compound & case & theory & remark & lg of the substrate-to-substrate uptake rate ratio, Mo(110) divided by Si2N2O, T = 250 °C & lg of the substrate-to-substrate uptake rate ratio, Mo(110) divided by Si2N2O, T = 400 °C & lg of the substrate-to-substrate uptake rate ratio, Mo(110) divided by Si2N2O, T = 550 °C \\
\hline
bare Mo(110) versus amorphous Si2N2O with 1.7 NH2, 3.4 OH and 3.4 NH per nm² & initial uptake of MoO2Cl2 after the inhibitor (dimethylamino)trimethylsilane (100 Pa; a full layer wherever it stays), precursor at 10 Pa & transition-state theory on optB88-vdW//r2SCAN+rVV10 (no better than guessing on published processes) & r2SCAN+rVV10 missed its lab check on sticking probabilities; first steps on ideal surfaces, not a film's selectivity; one patch of a glass that a learned potential made; the slab has a lower form; this approach missed its lab check on selectivity; uptake on Mo(110) may be too high & 14.3 & 12.3 & 11.0 \\